DFT results

## amorphous SiO2 surface with Si-CH3 species at an areal density of 4.1 nm⁻², O atom (in CO2; bonded to C) of reacted CO2 (turned into C2H3O2 (with CH3 from the slab, on Si)), coverage 0.69 per nm²
HSE06 ΔSCF on r2SCAN+rVV10 geometries results
remark: its lab check passed, but had no case like this; one small patch, and a learned potential made the glass; other products may be lower
core-level O 1s binding energy (from the vacuum level of the adsorbate-free surface, calibrated to one measured line): 536.95 eV
core-level O 1s binding-energy shift (relative to the substrate's own line): -0.33 eV